Si(110) surface with each topmost Si atom bonded to one H atom, etch step (*Si)(*SiH)SiF2 + H2O(g) → (*SiH)SiF2(OH) + *SiH (H2O breaking the Si-Si back bond; once the site has reacted with 1 HF), computational cell spanning 1.25 nm² in the surface plane by r²SCAN+rVV10 → Si-O distance at the transition state (a bond that the reaction forms) 1.86 Å, Si-H distance at the transition state (a bond that the reaction forms) 2.28 Å, O-H distance at the transition state (a bond that the reaction breaks) 1.01 Å, Si-Si distance at the transition state (a bond that the reaction breaks) 3.20 Å
amorphous SiO2 with 4.1 OH per nm², O atom (in a molecule with no bond to the surface; bonded to H and C; accepting an H bond from O, donating an H bond to O) of intact adsorbed MeOH, coverage 0.69 per nm² by r²SCAN on r²SCAN+rVV10 geometries (remark: one small patch, and a learned potential made the glass; the surface is metastable, as it has a lower form) → Bader charge of O (ground state) -1.22 e, Bader charge of O (with the core hole, counting its charge) -0.90 e, adsorbate's gain of Bader electrons with the core hole (which overstates the charge transfer) 0.12
H adatom on Mo(111) by rev-vdW-DF2 (remark: this method missed its lab check) → formation energy (against H2(g)) -0.56 eV
β-silicon nitride [P63/m, hexagonal], Ar_i migration, path: the lowest for long-range travel along one line, charge 0 by DFT (PBEsol) (remark: not checked against measurements) → migration barrier 0.05 eV, migration volume (positive if pressure raises the barrier) -0.1 Å³, slope of the migration barrier with tensile biaxial strain in the (001) plane -6 meV/%, slope of the migration barrier with tensile strain under uniaxial stress along [100] -2 meV/%
gas-phase cleavage of the Si⁺–F bond in SiF⁺ to give Si⁺ and F by ωB97M-V//ωB97X-D3(BJ) (remark: not checked against measurements) → dissociation energy at 0 K 6.87 eV
gas-phase dissociation As(OEt)2⁺ → As(OEt) + OEt⁺ (rearranged) by ωB97M-V//ωB97X-D3(BJ) (remark: not checked against measurements) → dissociation energy at 0 K 2.53 eV
O vacancy near the interface of monoclinic HfO2 with its (001) face on amorphous SiO2, 5.9 Å into monoclinic HfO2 from interface 2, site bonded to 3 Hf by DFT (r2SCAN) (remark: one site in one model; the same calculation in HSE06 missed its lab check) → transition level above valence band of monoclinic HfO2 (+2/+1) 3.01 eV, transition level above valence band of monoclinic HfO2 (+1/0) 3.46 eV, transition level above valence band of monoclinic HfO2 (0/-1) 4.55 eV
aqueous Si(OH)2-NH in the ring Si(OH)2NH(SiH2NH)3, reactant state, dash marks the bond to be attacked by B3LYP-D4/C-PCM → Si-N distance (bond to the leaving group) 1.708 Å